First-principles data

compound; space group; theory; calculated band gap [eV]
YPSe; P21/m; HSEsol; 0.00